Calculated properties

Task: estimate the r2SCAN+rVV10 result for one HF molecule in densified SiO2 glass (at one cell's bottleneck, in a ring of 9 Si and 9 O atoms, centred 1.9 Å from the nearest atom of the undisturbed glass, closest contact H to O 1.55 Å) (remark: the glass is a bond-switching model; a lower path may be missing).
Answer: hop length d over the migration barrier 4.2 Å, maximum displacement of any glass atom between the initial and final states of the hop 0.4 Å, migration energy E_m for that individual jump from its shallower side, computed with coarser settings 0.41 eV and diffusion barrier of that individual hop from its more stable site, with coarser settings 0.71 eV

Q: What does r2SCAN+rVV10 give for one Kr atom in amorphous HfAl2O5 network (at one cell's bottleneck, in a ring of 4 Al, 2 Hf and 6 O atoms, centred 1.14 Å from the nearest atom of the undisturbed glass, closest contact Kr to O 2.47 Å) (remark: a learned potential made the glass; bonds of the glass change; one of the path's saddles is unconfirmed, so the barrier may be too low; a lower path may be missing)?
A: The hop length d over the migration barrier is 2.0 Å, the maximum displacement of any glass atom between the initial and final states of the hop is 1.7 Å, the migration energy E_m for that individual jump from its shallower side, computed with coarser settings is 1.07 eV and the diffusion barrier of that individual hop from its more stable site, with coarser settings is 1.95 eV.